Computed values

Formula, Space group, System, Theory, Remark, Result
Pd, Fm-3m, "interstitial Ar, most stable site, Ar taken from Ar gas", r²SCAN+rVV10 on rescaled r²SCAN geometries, "not checked against measurements; run without spin, though r2SCAN would give the crystal moments; the small cell strains the interstitial, raising its energy", solution energy without ZPE correction 8.51 eV; energy of dissolution (r2SCAN ZPVE included) 8.54 eV
freestanding anatase (I41/amd) TiO2 (101) slab with 6 cation layers, -, "2×1 cell, bare, doped with 1 La for Ti and 1 F for O per 39 Å² cell, dopants in the middle layers", one-shot HSE06 on r²SCAN+rVV10 orbitals and geometries, not checked against measurements, solution energy (taking up hexagonal La2O3 and HF and giving off rutile TiO2 and H2O) 0.915 eV per La